Simulation summary

Compound & System & Theory & Remark & Result \\
\hline
SiO2 on Si(001) & Si atom (bonded to 1 O at 1.64 Å and 3 Si at 2.40 to 2.58 Å; 1.3 Å from the defect's centre; 0.6 Å into the Si from the interface) at an O vacancy (charge 0; 0.3 Å into the Si from the interface) in a stack & r2SCAN ΔSCF on HSE06 geometries & atoms' shifts narrowly missed their lab check; one small model of the interface; the frozen core made Si's shifts 12% too large in test molecules & core-level Si 2p binding-energy shift (relative to the same atom without the defect) -0.73 eV \\
Cu2 cluster adsorbed on clean alpha-MoO$_3$(010) & most stable cluster geometry obtained, surface reaction not included & r2SCAN+rVV10 & this method missed its lab check; may include a change of the surface itself; the program warned about an electronic state & binding energy per atom against isolated adatoms (positive if bound) 0.12 eV; energy to detach one atom as an isolated adatom 0.24 eV \\
In-Ga-Zn oxide (amorphous, 1:3:2 metal atomic ratio) & O atom (bonded to 2 Ga and 2 Zn; 3.18 Å from the defect) at interstitial H (charge -1; as H on metal; nearest metals Zn at 1.6 Å, Ga at 1.8 Å, Zn at 2.8 Å, Zn at 2.9 Å and Ga at 2.9 Å) & HSE06 on r2SCAN geometries & such values missed their lab check; a learned potential made the glass; usually not the lowest form at this charge & quadrupole coupling C_Q of ¹⁷O -2.40 MHz \\
an isolated pair of neutral Si and V atoms & lowest electronic state found, head-on collision, by centre-of-mass energy & scalar-relativistic CCSD(T) & not checked against measurements & distance of closest approach (at 1 eV) 1.706 Å; distance of closest approach (at 3 eV) 1.600 Å; distance of closest approach (at 10 eV) 1.400 Å; distance of closest approach (at 30 eV) 1.166 Å; distance of closest approach (at 100 eV) 0.917 Å; distance of closest approach (at 300 eV) 0.673 Å \\